Computed values

a-SiO2 with an OH site density of 4.1 sites/nm², reaction O-H* + MoO2Cl2 → O-MoO2Cl* + HCl at a full inhibitor layer of phenylphosphonic acid (bound by PhPO3H2 + OH* → PC6H6O3* + H2O; 3.4 per nm²), supercell area of 1.45 nm²
functional: r²SCAN+rVV10
remark: a surface atom is drawn up, over an unknown barrier; an unconfirmed saddle; one patch of a glass that a learned potential made; the slab has a lower form
Bader charge of the reacting O atom at the transition state: -1.42 e
Bader charge of the reacting H atom at the transition state: 0.60 e
Bader charge of the reacting Mo atom at the transition state: 2.59 e
Bader charge of the reacting Cl atom at the transition state: -0.73 e